Calculated properties

According to GW (G₀W₀@PBE), rock-salt sodium fluoride in Fm-3m has a theoretical smallest direct gap of 10.64 eV. In the lab, it shows a band gap of 11.6 eV (NaCl structure). According to GLLB-SC, CuInO2 (copper indium oxide) in P6_3/mmc (lattice parameters set to CuGaO2 values) has a theoretical smallest direct gap of 2.693 eV.